{"compound": "tetragonal CdZnSr₄Si₄O₂S₁₂", "space_group": "No. 81", "system": "+3% uniaxial strain along [100], other dimensions held", "method": "r2SCAN meta-GGA", "average electron effective mass [m_e]": 0.38}
{"compound": "tetragonal CuLaF₄", "space_group": "No. 123", "method": "TASK", "average electron effective mass [m_e]": 0.65}
{"compound": "trigonal CaTlSbCl₆", "space_group": "No. 149", "method": "MS2", "average electron effective mass [m_e]": 1.22}
{"compound": "monoclinic C₂H₆Hg", "space_group": "No. 14", "system": "at 1 GPa", "method": "rVV10", "average electron effective mass [m_e]": 0.78}
{"compound": "triclinic CH₇Ga₃O", "space_group": "No. 2", "method": "MGGAC", "remark": "doubtful", "average electron effective mass [m_e]": 1.35}
{"compound": "tetragonal dipotassium tellurate", "space_group": "No. 139", "method": "DFT (PBEsol)", "average electron effective mass [m_e]": 0.64}
{"compound": "orthorhombic hafnia", "space_group": "No. 60", "system": "+1.5% uniaxial strain along [001]", "method": "HSE06 hybrid DFT", "average electron effective mass [m_e]": 0.92}
{"compound": "monoclinic MnBa₂P₂O₈", "space_group": "No. 12", "system": "-0.8% biaxial strain in the (001) plane", "method": "r2SCAN meta-GGA", "average electron effective mass [m_e]": 1.23}